First-principles data

Crystal	Case	Theory	Remark	Result
amorphous ternary oxide containing indium and gallium in a mole ratio of 1 to 5	Ga atom (bonded to 5 O at 1.85 to 2.27 Å), defect-free, quenched sample 1	r2SCAN with semicore states	such values missed their lab check; a learned potential made the glass	C_Q(⁷¹Ga) 14.4 MHz
hydroxylated hexagonal La2O3(0001), with 10.0 OH per nm²	surface O atom (bonded to 2 H and 2 La; donating an H bond to O, donating an H bond to S; 0.1 Å above the adsorbate-free surface's top heavy atom) beside reacted EtSH (split into C2H5S (on La) and H (on O)), coverage 0.83 per nm²	r2SCAN+rVV10	one of several forms of this termination; the surface is metastable, as it has a lower form; other products may be lower	shortest O–H bond length 1.00 Å; largest bonded O–H distance 1.01 Å; shortest O–La bond length 2.58 Å; largest bonded O–La distance 2.82 Å; H-bond distance between its own H and the accepting O atom 1.60 Å; H-bond distance between its own H and the accepting S atom 2.09 Å